Calculated properties

gaseous Y(OH)2, name: dihydroxoyttrium | ωB97M-V//ωB97X-D3(BJ) (remark: not checked against measurements) | IP_vert: 5.64 eV | adiabatic IE: 5.58 eV | electron affinity at the fixed neutral geometry: 0.69 eV | electron affinity (adiabatic): 0.75 eV | anion VDE: 0.75 eV
gaseous HfCp2(NH2), name: amidobis(cyclopentadienyl)hafnium | ωB97M-V//ωB97X-D3(BJ) (remark: not checked against measurements) | IP_vert: 5.29 eV | adiabatic IE: 5.27 eV
gaseous MgCp(SMe), name: (cyclopentadienyl)(methanethiolato)magnesium | r²SCAN-D4//ωB97X-D3(BJ) (remark: not checked against measurements) | IP_vert: 7.89 eV | adiabatic IE: 7.84 eV | electron affinity (adiabatic): 0.37 eV | anion VDE: 1.09 eV
gaseous HfF3Cl, name: chlorotrifluorohafnium | CCSD(T)//ωB97X-D3(BJ) (remark: not checked against measurements) | IP_vert: 12.66 eV | adiabatic IE: 12.06 eV | electron affinity (adiabatic): 0.64 eV | anion VDE: 2.21 eV
gaseous MoOCl(OEt), name: chloro(ethoxo)oxomolybdenum | PBE0-D3(BJ)//ωB97X-D3(BJ) (remark: not checked against measurements) | IP_vert: 8.46 eV | adiabatic IE: 8.06 eV | electron affinity at the fixed neutral geometry: 1.23 eV | electron affinity (adiabatic): 1.38 eV | anion VDE: 1.53 eV
gaseous MoO(OH), name: hydroxooxomolybdenum | ωB97M-V//ωB97X-D3(BJ) (remark: not checked against measurements) | IP_vert: 7.99 eV | adiabatic IE: 7.86 eV | electron affinity at the fixed neutral geometry: 0.99 eV | electron affinity (adiabatic): 1.07 eV | anion VDE: 1.10 eV
gaseous GaCl3(OMe2), name: trichloro(dimethyl ether)gallium | ωB97M-V//ωB97X-D3(BJ) (remark: not checked against measurements) | IP_vert: 11.09 eV | adiabatic IE: 10.19 eV | adiabatic EA (anion relaxes to weakly associated fragments): 1.13 eV | vertical detachment energy of the anion (weakly bound fragments): 3.44 eV
gaseous ZrO2, name: zirconium dioxide | r²SCAN-D4//ωB97X-D3(BJ) (remark: not checked against measurements) | IP_vert: 8.96 eV | electron affinity at the fixed neutral geometry: 1.51 eV | electron affinity (adiabatic): 1.59 eV | anion VDE: 1.62 eV
gaseous AlEt2, name: diethylaluminium | ωB97M-V//ωB97X-D3(BJ) (remark: not checked against measurements) | IP_vert: 6.70 eV | electron affinity at the fixed neutral geometry: 0.73 eV | electron affinity (adiabatic): 1.03 eV | anion VDE: 1.23 eV
gaseous W(CO)(PH3), name: carbonyl(phosphine)tungsten | B2GP-PLYP-D3(BJ)//ωB97X-D3(BJ) (remark: not checked against measurements) | IP_vert: 6.80 eV | adiabatic IE: 6.47 eV | electron affinity at the fixed neutral geometry: 1.19 eV | electron affinity (adiabatic): 1.27 eV | anion VDE: 1.32 eV
gaseous ReH3, name: rhenium trihydride | CCSD(T)//ωB97X-D3(BJ) (remark: not checked against measurements; a ground state's spin is unsure; spin-contaminated) | IP_vert: 8.96 eV
gaseous SeOF, name: fluorooxoselenium | B2GP-PLYP-D3(BJ)//ωB97X-D3(BJ) (remark: not checked against measurements) | IP_vert: 9.86 eV | adiabatic IE: 9.78 eV | electron affinity at the fixed neutral geometry: 1.45 eV | anion VDE: 1.94 eV